At the r2SCAN level, the orthorhombic AuNi₂Mg₃La₃ (1 2 1) surface (space group Pnma) (no spin) shows a WF of 3.19 eV.

According to PBE, the orthorhombic Au₇Rb₃ (0 1 0) surface (space group Cmmm) has a surface formation energy of 0.37 J/m2.

At the HSE06, with the vacuum from r2SCAN+rVV10 level, the (0001) surface of ilmenite-type ZnSnO3 (space group R-3) shows a HSE06 ionization potential of 7.85 eV and an electron affinity χ of the lowest-energy surface calculated with HSE06 of 4.45 eV.

At the r2SCAN+rVV10 level, monoclinic BiSbBr₄Cl₂ (space group C2) (remark: without LO-TO splitting) shows a maximum zone-center phonon frequency (no LO-TO splitting) of 217 cm^-1.

According to r2SCAN, triclinic Ga₄Cu₆S₉ (space group P1) has a formation energy of -0.59 eV/atom.

According to r2SCAN, orthorhombic Ni₂TbLaSi₄ (space group Amm2) has a calculated density of 6.42 g/cm^3, an energy above the lowest-energy combination of other phases of 6 meV per atom and a DOS at the Fermi level of 0.38 per eV per atom.

At the rev-vdW-DF2 level, PbBiO2I (space group I4mm) shows a total magnetic moment per atom of 0.00 Bohr magnetons per atom.

At the r2SCAN+rVV10 level, tetragonal LaNaTe₂ (space group I4₁/amd) shows a mean atomic volume of 34.2 A^3/atom.